Calculated properties

| Formula | Symmetry | System | Functional | Remark | Result |
|---|---|---|---|---|---|
| Ru$_{2}$CuAl$_{3}$ | P4/nmm | neutral C interstitial defect ($\mathrm{C_{i}}$), 24-atom simulation cell | HSE06 | - | density of states within about 0.4 eV of the Fermi energy 0.253 states/eV per atom |
| Ge$_{2}$Si$_{3}$C$_{3}$ | Pm | Al dopant on a C site ($\mathrm{Al_{C}}$) (site 1 of 3), 1 in every 12 substituted | LDA | - | density of states within about 0.4 eV of the Fermi energy 0.108 states/eV per atom |
| TiMoSi4 | C2/m | - | r2SCAN-L | - | density of states within about 0.4 eV of the Fermi energy 0.460 states/eV per atom |
| Mn$_{5}$Ni | P$\bar{6}$2m | Al dopant on a Ni site ($\mathrm{Al_{Ni}}$), doped with 25% aluminum | HSE12s | doubtful: the cell isn't fully relaxed | density of states within about 0.4 eV of the Fermi energy 0.539 states/eV per atom |
| AuSb$_{2}$F$_{12}$ | P$\bar{1}$ | neutral F vacancy ($\mathrm{V_{F}}$) (site 2 of 6), 30-atom simulation cell | r2SCAN+D3(BJ) | doubtful: a label or description may not fit the structure that was computed | density of states within about 0.4 eV of the Fermi energy 0.194 states/eV per atom |
| ordered InP$_{0.5}$Sb$_{0.5}$ | P$\bar{1}$ | neutral P on the In site ($\mathrm{P_{In}}$) (next to 1 P and 4 Sb), 36-atom simulation cell | r2SCAN | - | density of states within about 0.4 eV of the Fermi energy 0.265 states/eV per atom |
| Zr$_{5}$CuSb$_{3}$ | P6$_{3}$/mcm | neutral Sb on the Cu site ($\mathrm{Sb_{Cu}}$), 36-atom simulation cell | HSE06 | - | density of states within about 0.4 eV of the Fermi energy 0.414 states/eV per atom |
| GeBi$_{2}$Se$_{4}$ | R$\bar{3}$m | neutral Ge on the Bi site ($\mathrm{Ge_{Bi}}$), (0001) biaxial strain ε = +0.8% (indexed on the ordered crystal's axes), 28 atoms per cell | PBEsol | - | density of states within about 0.4 eV of the Fermi energy 0.413 states/eV per atom |
| Ti4TaV3C4 | R3m | neutral C vacancy (next to 3 Ti and 3 V), 24-atom cell | PBEsol | doubtful: the average over energy may be far from the value at the Fermi level itself, and can even change the other way | density of states within about 0.4 eV of the Fermi energy 0.866 states/eV per atom |
| Sr3Zn11 | C2/m | neutral O interstitial, 28-atom cell | HSE03 | - | density of states within about 0.4 eV of the Fermi energy 0.314 states/eV per atom |
| Sr$_{4}$GaSi$_{3}$ | Pmm2 | Al dopant on a Si site ($\mathrm{Al_{Si}}$) (site 1 of 3), 1 in every 12 substituted | AM05 | - | density of states within about 0.4 eV of the Fermi energy 0.438 states/eV per atom |
| HfFeAl$_{5}$ | P4/mmm | Mo dopant on a Fe site ($\mathrm{Mo_{Fe}}$), 1 in every 4 substituted | rev-vdW-DF2 | - | density of states within about 0.4 eV of the Fermi energy 0.452 states/eV per atom |
| MnGaGe | P4/nmm | Pb dopant on a Ga site ($\mathrm{Pb_{Ga}}$), 1 in every 8 substituted | HISS | - | density of states within about 0.4 eV of the Fermi energy 0.270 states/eV per atom; near-E$_{F}$ spin polarization 1.63 %; maximum local spin moment 4.359 μ_B |
| TaSnSe$_{2}$ | P$\bar{6}$m2 | - | OFR2 | - | density of states within about 0.4 eV of the Fermi energy 0.408 states/eV per atom |
| CoFe | P$\bar{6}$m2 | Mn dopant on a Fe site ($\mathrm{Mn_{Fe}}$), 1 in every 18 substituted | PBEsol | doubtful: it relaxed to a cell whose proportions differ from the given one's by over 8% | density of states within about 0.4 eV of the Fermi energy 1.491 states/eV per atom; near-E$_{F}$ spin polarization 14.02 %; net magnetic moment of the simulation cell (spin only) 16.44 μ_B; maximum local spin moment 1.864 μ_B |
| Ta$_{4}$AuC$_{3}$ | P6$_{3}$/mmc | In dopant on an Au site ($\mathrm{In_{Au}}$), doped with 16.7% indium | r2SCAN+SOC | - | density of states within about 0.4 eV of the Fermi energy 0.355 states/eV per atom |
| Y$_{2}$CuGa | P4/mmm | Hg dopant on a Ga site ($\mathrm{Hg_{Ga}}$), 1 in every 8 substituted | r2SCAN | - | density of states within about 0.4 eV of the Fermi energy 0.635 states/eV per atom |
| Ti$_{2}$MnFe | Fm$\bar{3}$m | neutral Ti vacancy ($\mathrm{V_{Ti}}$), 32-atom simulation cell | optPBE-vdW | - | density of states within about 0.4 eV of the Fermi energy 0.865 states/eV per atom; near-E$_{F}$ spin polarization -26.01 %; net magnetic moment of the simulation cell (spin only) 9.289 μ_B; maximum local spin moment 2.051 μ_B |
| Co$_{3}$Pd | P$\bar{6}$m2 | - | HSE06 | - | density of states within about 0.4 eV of the Fermi energy 0.392 states/eV per atom; near-E$_{F}$ spin polarization -40.68 %; maximum local spin moment 2.043 μ_B |
| ordered Zr$_{0.5}$Ti$_{0.5}$Se$_{1.5}$Te$_{0.5}$ | Pm | - | HSE12 | - | density of states within about 0.4 eV of the Fermi energy 0.153 states/eV per atom |
| Sr$_{2}$MgRh$_{4}$As$_{3}$ | C222 | Sn dopant on an As site ($\mathrm{Sn_{As}}$) (4-fold site), 1 in every 9 substituted | SOGGA | - | density of states within about 0.4 eV of the Fermi energy 0.494 states/eV per atom |
| Co2AuSe4 | I41/amd | neutral Co vacancy, 28-atom cell | PBEsol | - | density of states within about 0.4 eV of the Fermi energy 0.550 states/eV per atom |
| Sr$_{12}$Y$_{6}$CdAg$_{11}$ | Amm2 | - | HSE06 | - | density of states within about 0.4 eV of the Fermi energy 0.710 states/eV per atom |
| CaPd$_{4}$P$_{2}$ | P4$_{2}$/mnm | - | r2SCAN+D3(BJ) | - | density of states within about 0.4 eV of the Fermi energy 0.486 states/eV per atom |
| HfZr2PtAu2Al3 | Amm2 | Ag substituting for Au, 12.5% Ag | v2-sregTM | - | density of states within about 0.4 eV of the Fermi energy 0.440 states/eV per atom |
| Ag$_{6}$InGa$_{8}$ | R$\bar{3}$ | neutral Ag vacancy ($\mathrm{V_{Ag}}$), 30-atom simulation cell | r2SCAN | - | density of states within about 0.4 eV of the Fermi energy 0.287 states/eV per atom |
| ordered In$_{1.5}$Ga$_{0.5}$S$_{2}$Te | Cm | Cl dopant on a S site ($\mathrm{Cl_{S}}$) (site 4 of 4), 1 in every 12 substituted | r2SCAN | - | density of states within about 0.4 eV of the Fermi energy 0.102 states/eV per atom |
| Ta$_{4}$AlC$_{3}$ | P6$_{3}$/mmc | F dopant on a C site ($\mathrm{F_{C}}$) (site 2 of 2), doped with 4.17% fluorine | optB88-vdW | - | density of states within about 0.4 eV of the Fermi energy 0.318 states/eV per atom |
| ordered Sc$_{4.5}$Al$_{1.5}$N | P$\bar{3}$m1 | neutral Sc vacancy ($\mathrm{V_{Sc}}$) (14-fold site), 28-atom simulation cell | HSE06 | - | density of states within about 0.4 eV of the Fermi energy 0.580 states/eV per atom |
| VCu | Pmma | - | N12 | - | density of states within about 0.4 eV of the Fermi energy 0.926 states/eV per atom |
| La$_{2}$Pd$_{3}$AuSb$_{4}$ | C222 | Pb dopant on a Sb site ($\mathrm{Pb_{Sb}}$) (site 2 of 3), 1 in every 12 substituted | SG4 | - | density of states within about 0.4 eV of the Fermi energy 0.377 states/eV per atom |
| Sc$_{3}$N$_{2}$ | P$\bar{3}$m1 | P dopant on a N site ($\mathrm{P_{N}}$), 1 in every 14 substituted | HSE06 | - | density of states within about 0.4 eV of the Fermi energy 0.288 states/eV per atom |